the gas-phase dissociative ionization e⁻ + MoCp2H2 → MoCpH2 + Cp⁺ + 2 e⁻ / r2SCAN-D4//ωB97X-D3(BJ) (remark: not checked against measurements) / 0 K thermochemical threshold energy: 12.96 eV
Cl⁺ fragment ion production via e⁻ + SiFCl3 → SiFCl2 + Cl⁺ + 2e⁻ in the gas phase / r2SCAN-D4//ωB97X-D3(BJ) (remark: not checked against measurements) / 0 K thermochemical threshold energy: 17.70 eV
ion-pair production in the gas phase (e + ClCN → Cl⁺ + CN⁻ + e), parent molecule: cyanogen chloride / CCSD(T)//ωB97X-D3(BJ) (remark: not checked against measurements) / 0 K thermochemical threshold energy: 13.35 eV
MgBr⁻ formation by electron attachment to gas-phase MgClBr with loss of a neutral chlorine atom / PBE0-D3(BJ)//ωB97X-D3(BJ) (remark: not checked against measurements) / 0 K thermochemical threshold energy: 2.99 eV
gas-phase dissociative electron attachment e⁻ + Ru(OMe)3 → Ru(OMe)2 + OCH3⁻ / ωB97M-V//ωB97X-D3(BJ) (remark: not checked against measurements) / 0 K thermochemical threshold energy: 1.29 eV
Ru(OH)3⁻ + OH channel of dissociative attachment to Ru(OH)4 in the gas phase / PBE0-D3(BJ)//ωB97X-D3(BJ) (remark: not checked against measurements; a ground state's spin is unsure) / 0 K thermochemical threshold energy: 1.52 eV
the gas-phase dissociative ionization e⁻ + AlH3 → AlH2 + H⁺ + 2 e⁻ / r2SCAN-D4//ωB97X-D3(BJ) (remark: not checked against measurements) / 0 K thermochemical threshold energy: 17.02 eV
the gas-phase dissociative electron attachment e⁻ + SiH2(OEt)2 → SiH2(OEt) + OEt⁻ / r2SCAN-D4//ωB97X-D3(BJ) (remark: not checked against measurements) / 0 K thermochemical threshold energy: 3.16 eV
the gas-phase dissociative electron attachment e⁻ + Hf(NH2)3(NMe2) → Hf(NH2)2(NMe2) + NH2⁻ / B2GP-PLYP-D3(BJ)//ωB97X-D3(BJ) (remark: not checked against measurements) / 0 K thermochemical threshold energy: 3.93 eV
Si(SiH3)3⁻ + SiH3 channel of dissociative attachment to Si5H12 in the gas phase / PBE0-D3(BJ)//ωB97X-D3(BJ) (remark: not checked against measurements) / 0 K thermochemical threshold energy: 0.66 eV
gas-phase ion-pair dissociation e⁻ + MoO2Cl2(OH2) → MoOCl2(OH2)⁺ + O⁻ + e⁻ / PBE0-D3(BJ)//ωB97X-D3(BJ) (remark: not checked against measurements) / 0 K thermochemical threshold energy: 11.99 eV
the gas-phase dissociative ionization e⁻ + SnMe3 → SnMe2⁺ + CH3 + 2 e⁻ / CCSD(T)//ωB97X-D3(BJ) (remark: not checked against measurements) / 0 K thermochemical threshold energy: 9.40 eV